Simulation summary

With evGW0@r²SCAN, we obtain for InGa3NP2As in Pmm2 (+3% biaxial strain in the (001) plane, other dimensions held) a theoretical minimum direct band gap of 0.534 eV.